VPt2Al [No. 225] by LDA (VWN) => net magnetic moment μ 0.41 μB/atom
Ga2GeS [No. 166] by r²SCAN => ρ 5.539 g/cm3, mean NN distance 2.633 angstrom, length of lattice vector a 3.611 angstrom, lattice constant c 19.44 angstrom, Ga-site bond length averaged over the 6 nearest neighbours 2.640 angstrom
NaLaAuSb [F-43m] by PET-OMat-S (machine-learned potential) (remark: without LO-TO splitting) => highest optical phonon frequency at Γ 152 1/cm
In2SnPb [No. 22] by PBEsol => ρ 8.509 g/cm3, mean NN distance 3.342 angstrom, mean interatomic distance between tin and its 12 nearest neighbouring atoms 3.374 angstrom, mean interatomic distance between lead and its 12 nearest neighbouring atoms 3.374 angstrom
SrHOBr [No. 156] by r2SCAN+D4 => εs 8.0
CdGaPSe [No. 160] by PBEsol => volume per atom 23.6 Å3/atom
CaMo2O5 [No. 11], +1.5% biaxial strain in the (100) plane by TM => density of states within about 0.4 eV of the Fermi energy 0.432 states/eV per atom
Zr3S3Se2Te [No. 156] by HSE06+D3(BJ) => E_f -1.61 eV atom⁻¹
La3Y3Li3Mg2Al [No. 44] by HSEsol => volume per atom 27.5 Å3/atom
V9Ti2Re [No. 65], +3% biaxial strain in the (010) plane by HSE03 => density of states within about 0.4 eV of the Fermi energy 1.179 states/eV per atom
C2Cl4S2 [P21/c] by HSE06+D3(BJ) (remark: without LO-TO splitting) => highest optical phonon frequency at Γ 886 1/cm
PbCd5S6 [No. 146] by PET-OMAD-S (machine-learned potential) => E_f -0.56 eV atom⁻¹
Nb2WMo [No. 12] by r²SCAN => length of lattice vector a 5.599 angstrom, b 9.083 angstrom, lattice constant c 2.790 angstrom, ρ 11.57 g/cm3, mean NN distance 2.784 angstrom, ∠(a, c) of the conventional cell 109.6 °
Al2Si2AsP [No. 8] by SOGGA (remark: doubtful: it includes the strain energy of another functional's geometry) => mixing energy relative to AlSiP and AlSiAs in the P3m1 structure 1.098 meV per atom
MgZnCd2Te4 [No. 8], +1.5% biaxial strain in the (010) plane by PBEsol+D3(BJ) => calculated lowest direct bandgap 0.825 eV
CdLaAg2 [R-3m] by PBEsol => frequency of the lowest Γ-point optical mode (negative values denote imaginary frequencies) 49.87 1/cm